{"compound": "Be3WN4", "space_group": "P-43m", "system": "temperature: 300", "method": "r2SCAN", "c-axis κ_lat at 300 K from first-principles Boltzmann transport (r²SCAN) [W/m·K]": 54.41}
{"compound": "Pd-Pt-Al compound PdPtAl4", "space_group": "P4/mmm", "method": "r2SCAN", "shear modulus [GPa]": 41, "E-modulus [GPa]": 112}
{"compound": "sodium aluminum niobium oxide (Na3AlNb2O6)", "space_group": "R-3m", "method": "r2SCAN", "shear modulus [GPa]": 109, "E-modulus [GPa]": 266}
{"compound": "Ag3 P6 Pb2 Si3(321) slab", "space_group": "I-43m", "method": "r2SCAN+rVV10", "remark": "perhaps lowered by a distortion", "surface energy γ [J/m^2]": 1.07}